First-principles data

tetragonal Os2 Si2 Sm1 in I4/mmm
functional: r2SCAN
density of electronic states at ε_F: 0.49 per eV per atom

Li4AgGaAl2 in P-4m2
functional: r2SCAN
density of electronic states at ε_F: 0.21 per eV per atom